Computed values

## Gd₁.₅Y₁.₅GaO₆ (Cmc2₁), random substitutional alloy
hybrid DFT (HSE06) results
calculated bandgap: 5.34 eV

## ordered AgGa₀.₅Al₀.₅S₂ (I-4)
DFT (r2SCAN) results
calculated bandgap: 2.04 eV

## PbTe0.629Se0.371 (Fm-3m), random alloy
hybrid DFT (HSE06) results
calculated bandgap: 0.94 eV

## RbMg4Mn6O15 (Im-3m)
DFT (r2SCAN) results
calculated bandgap: 0.00 eV

## Gd₀.₁₂₅Y₀.₈₇₅NbO₄ (C2/c), random substitutional alloy
hybrid DFT (HSE06) results
calculated bandgap: 5.23 eV

## β-Sr₂SiO₄
DFT (r2SCAN) results
calculated bandgap: 5.40 eV

## Cd0.875Zn0.125GeAs2 (I-42d), random alloy
hybrid DFT (HSE06) results
calculated bandgap: 0.57 eV

## ZnO₀.₉₃₈Te₀.₀₆₂ (P6₃mc), random substitutional alloy
hybrid DFT (HSE06) results
calculated bandgap: 0.95 eV

## GaTe0.75Se0.25 (P63/mmc), random alloy
hybrid DFT (HSE06) results
calculated bandgap: 1.15 eV

## La₀.₇₅Y₀.₂₅VO₄ (I4₁/amd), random substitutional alloy
hybrid DFT (HSE06) results
calculated bandgap: 4.54 eV

## SeOF (P1)
r²SCAN+rVV10 results
calculated bandgap: 2.50 eV

## Sr4Fe4O11 (Cmmm)
r²SCAN+U results
calculated bandgap: 0.82 eV

## Ga0.633B0.367N (P63mc), random alloy
hybrid DFT (HSE06) results
remark: The cell didn't keep the structure that is given, since its atoms lie 0.28 Å (rms) from their sites, so its values are those of a distorted form
calculated bandgap: 3.94 eV

## HgS₀.₇₃₈Te₀.₂₆₂ (P3₂21), random substitutional alloy
hybrid DFT (HSE06) results
calculated bandgap: 1.71 eV

## Cd₀.₇₅Sn₀.₂₅Se (P6₃mc), random substitutional alloy
hybrid DFT (HSE06) results
remark: The cell didn't keep the structure that is given, since its atoms moved up to 1.1 Å from their sites, so its values are those of a distorted form
calculated bandgap: 1.44 eV

## AgInSe0.208S1.792 (I-42d), random alloy
hybrid DFT (HSE06) results
calculated bandgap: 1.41 eV